DFT results

The (100) surface of Ta4NiAl intermetallic in P4/mcc, no. 124 (no spin) was studied in r2SCAN, where its E_vac − E_F equals 4.26 eV.
The (111) surface of Y2AgHg in Fm-3m was studied in r2SCAN, where its E_vac − E_F equals 3.04 eV.